Q: What does a fit to the RPA's screening (on r²SCAN's bands) give for Ba2LuH3O2 [Cccm]?
A: The inverse range of the screening is 1.30 Å⁻¹.

Task: estimate the a fit to the RPA's screening (on r²SCAN's bands) result for AgMg2InO4 (silver magnesium indium oxide) [P-3m1, #164].
Answer: inverse range of the screening 1.34 Å⁻¹